Calculated properties

DFT (PBE) gives the tetragonal SnCuP₂(110) surface in I4̄2d (slab thickness = 3.9 Å) an average distance from each atom to its closest neighbor of 2.288 Å, a film thickness t from the outermost nuclear positions of 2.632 Å and a shortest interatomic distance of 2.211 Å.
DFT (PBEsol) gives the (0001) surface of α-quartz GeO2 in P3121 (5.7 Å film) an average distance from each atom to its closest neighbor of 1.700 Å, a film thickness t from the outermost nuclear positions of 4.831 Å and a shortest interatomic distance of 1.631 Å.
PBE+D3(BJ) predicts that a free-standing 2D crystal of monoclinic Mo₂S₃Se in P2₁/m (layer count 2) has an average distance from each atom to its closest neighbor of 2.421 Å, a thickness between the outermost atoms of 9.453 Å and an average interlayer spacing of 6.260 Å.
DFT (PBE) gives the (11-20) surface of Cd2AsBr in P3m1 (4.5 Å film) an average distance from each atom to its closest neighbor of 2.599 Å, a film thickness t from the outermost nuclear positions of 3.306 Å and a shortest interatomic distance of 2.546 Å.
DFT (r2SCAN) predicts that the (110) surface of thortveitite-type Mg2As2O7 in C2/m (10.2 Å film) has an average distance from each atom to its closest neighbor of 1.749 Å, a film thickness t from the outermost nuclear positions of 9.465 Å and a shortest interatomic distance of 1.675 Å.
DFT-LDA predicts that the (11-20) surface of LuCoTeSe in P3m1 (7.5 Å film) has an average distance from each atom to its closest neighbor of 2.454 Å, a film thickness t from the outermost nuclear positions of 5.987 Å and a shortest interatomic distance of 2.261 Å.
DFT (PBE) predicts that a (10-10) film of AuCuSn2 (about 8 Å thick, with Sb for the outermost Sn) has an average distance from each atom to its closest neighbor of 2.657 Å, a thickness between the outermost atoms of 6.115 Å and a distance from a substituted site to the nearest host atom in the film of 2.722 Å.
DFT (PBE) gives the (010) surface of Pd7Ga3 in C2/m (6.2 Å film) an average distance from each atom to its closest neighbor of 2.539 Å, a film thickness t from the outermost nuclear positions of 4.140 Å and a shortest interatomic distance of 2.486 Å.
DFT (PBEsol) predicts that the tetragonal In₅P₃Sb₂(100) surface in I4̄m2 (slab thickness = 8.7 Å) has an average distance from each atom to its closest neighbor of 2.592 Å, a film thickness t from the outermost nuclear positions of 7.992 Å and a shortest interatomic distance of 2.511 Å.
DFT (PBEsol) predicts that the orthorhombic Ni₃Pd₂(001) surface in Immm (slab thickness = 19.9 Å) has an average distance from each atom to its closest neighbor of 2.463 Å, a film thickness t from the outermost nuclear positions of 18.29 Å and a shortest interatomic distance of 2.385 Å.
DFT-LDA gives the hexagonal ZrN(101̄0) surface in P6₃/mmc (slab thickness = 10.9 Å) an average distance from each atom to its closest neighbor of 2.220 Å, a film thickness t from the outermost nuclear positions of 9.554 Å and a shortest interatomic distance of 2.177 Å.
DFT (PBE) predicts that the cubic AgSe(110) surface in F4̄3m (slab thickness = 6.3 Å) has an average distance from each atom to its closest neighbor of 2.530 Å, a film thickness t from the outermost nuclear positions of 4.577 Å and a shortest interatomic distance of 2.510 Å.
DFT (PBE) predicts that the tetragonal MgHg₂SeTe₂(100) surface in I4̄m2 (slab thickness = 6.9 Å) has an average distance from each atom to its closest neighbor of 2.738 Å, a film thickness t from the outermost nuclear positions of 5.185 Å and a shortest interatomic distance of 2.674 Å.
DFT (PBE) gives a (0001) film of MgSnO3 (about 10 Å thick, with Cd for the outermost Mg) an average distance from each atom to its closest neighbor of 2.052 Å, a thickness between the outermost atoms of 8.176 Å and a distance from a substituted site to the nearest host atom in the film of 2.105 Å.
DFT (PBEsol) gives the orthorhombic Ga₃P₂As(110) surface in Cmc2₁ (slab thickness = 7.6 Å) an average distance from each atom to its closest neighbor of 2.334 Å, a film thickness t from the outermost nuclear positions of 7.113 Å and a shortest interatomic distance of 2.289 Å.
DFT (r2SCAN) predicts that the (010) surface of InAl2GaAs3Sb in Cm (8.3 Å film) has an average distance from each atom to its closest neighbor of 2.487 Å, a film thickness t from the outermost nuclear positions of 6.993 Å and a shortest interatomic distance of 2.422 Å.
DFT (PBE) gives the monoclinic Ti₂Si₃Ge(100) surface in C2 (slab thickness = 8.5 Å) an average distance from each atom to its closest neighbor of 2.556 Å, a film thickness t from the outermost nuclear positions of 6.575 Å and a shortest interatomic distance of 2.507 Å.
DFT (PBE) gives the monoclinic Ge₂SiC₃(010) surface in Cm (slab thickness = 9.6 Å) an average distance from each atom to its closest neighbor of 1.739 Å, a film thickness t from the outermost nuclear positions of 8.748 Å and a shortest interatomic distance of 1.311 Å.
DFT (PBE) gives the orthorhombic NbTaTiC₃(010) surface in Imm2 (slab thickness = 4.4 Å) an average distance from each atom to its closest neighbor of 2.139 Å, a film thickness t from the outermost nuclear positions of 2.357 Å and a shortest interatomic distance of 2.106 Å.
DFT (r2SCAN) predicts that the zircon-type YAsO₄(110) surface in I4₁/amd (slab thickness = 5.0 Å) has an average distance from each atom to its closest neighbor of 1.794 Å, a film thickness t from the outermost nuclear positions of 4.451 Å and a shortest interatomic distance of 1.687 Å.
DFT (PBEsol) predicts that the orthorhombic PbF₂(001) surface in P2₁2₁2₁ (slab thickness = 12.1 Å) has an average distance from each atom to its closest neighbor of 2.271 Å, a film thickness t from the outermost nuclear positions of 10.49 Å and a shortest interatomic distance of 2.239 Å.
DFT (PBEsol) gives the monoclinic InAl₃AsBi₃(010) surface in Cm (slab thickness = 11.1 Å) an average distance from each atom to its closest neighbor of 2.625 Å, a film thickness t from the outermost nuclear positions of 9.926 Å and a shortest interatomic distance of 2.439 Å.
DFT (PBEsol) gives the monoclinic BiSbSTe₂(010) surface in Pm (slab thickness = 14.7 Å) an average distance from each atom to its closest neighbor of 2.732 Å, a film thickness t from the outermost nuclear positions of 12.97 Å and a shortest interatomic distance of 2.437 Å.
r2SCAN+D3(BJ) predicts that a free-standing 2D crystal of hexagonal Hg₃AsSe₃SI in P6₃mc (1 monolayer) has an average distance from each atom to its closest neighbor of 2.505 Å, a thickness between the outermost atoms of 3.563 Å and a unit-cell parameter a of 7.593 Å.
DFT (PBEsol) gives the (010) surface of Nb3V2N5 in Amm2 (14.3 Å film) an average distance from each atom to its closest neighbor of 2.100 Å, a film thickness t from the outermost nuclear positions of 12.73 Å and a shortest interatomic distance of 2.034 Å.
DFT (PBEsol) predicts that the rhombohedral Sn₂SSe(112̄0) surface in R3̄m (slab thickness = 6.2 Å) has an average distance from each atom to its closest neighbor of 2.790 Å, a film thickness t from the outermost nuclear positions of 3.952 Å and a shortest interatomic distance of 2.712 Å.
DFT (PBEsol) predicts that the trigonal In₃PAs₂(112̄0) surface in P3m1 (slab thickness = 6.4 Å) has an average distance from each atom to its closest neighbor of 2.581 Å, a film thickness t from the outermost nuclear positions of 4.842 Å and a shortest interatomic distance of 2.515 Å.
DFT (PBEsol) gives the orthorhombic BaSiN₂(001) surface in Cmce (slab thickness = 3.8 Å) an average distance from each atom to its closest neighbor of 1.879 Å, a film thickness t from the outermost nuclear positions of 2.563 Å and a shortest interatomic distance of 1.650 Å.
rev-vdW-DF2 predicts that a free-standing 2D crystal of rhombohedral CrBr₃ (layer count 2) has an average distance from each atom to its closest neighbor of 2.502 Å, a thickness between the outermost atoms of 8.971 Å and an average interlayer spacing of 6.101 Å.
DFT (PBE) gives the tetragonal Al₂CuNi(110) surface in P4/mmm (slab thickness = 8.3 Å) an average distance from each atom to its closest neighbor of 2.493 Å, a film thickness t from the outermost nuclear positions of 6.392 Å and a shortest interatomic distance of 2.411 Å.
r2SCAN+D3(BJ) gives a free-standing 2D crystal of monoclinic MoSeS in C2/m (layer count 2) an average distance from each atom to its closest neighbor of 2.441 Å, a thickness between the outermost atoms of 9.853 Å and an average interlayer spacing of 6.434 Å.
DFT (PBEsol) predicts that the orthorhombic ZrHfN₂(100) surface in Pmmn (slab thickness = 4.7 Å) has an average distance from each atom to its closest neighbor of 2.096 Å, a film thickness t from the outermost nuclear positions of 3.035 Å and a shortest interatomic distance of 2.035 Å.